When the (010) face of InAl3P4 (space group #8) (slab thickness = 9.8 Å) is calculated with HSE06, the ionization potential (IP) is 6.1 eV.
When the (110) face of sodium tetrafluoroaluminate (space group #63) (slab thickness = 7.1 Å) is calculated with r²SCAN, the ionization potential (IP) is 8.6 eV.
We ran HSE06 on TaW2Mo (space group #71) and found that its DOS within ~0.2 eV of E_F is 0.322 states/eV per atom and its Fermi-surface average of v_F is 8.646 10⁵ m/s.
When a molybdenum-for-zirconium substitution in ZrPdAg (space group #129) (sublattice concentration 1/8) is calculated with SOGGA, the substitution energy is 1.1 eV.